Simulation summary

With HSE06 hybrid DFT, we obtain for a Ge dangling bond (backed by three O) with Sb in place of the Ge near the interface of GeO2 on Ge(001) (3.6 angstroms inside the GeO₂ (amorphous) from interface 2) (remark: one site in one model; a nearby site is lower; a lower state of another sort isn't counted; not checked against measurements) a passivation reaction energy (negative if exothermic) exchanging atoms with rhombohedral Sb and Ge (Fermi level at mid-gap of Ge) of -0.57 eV.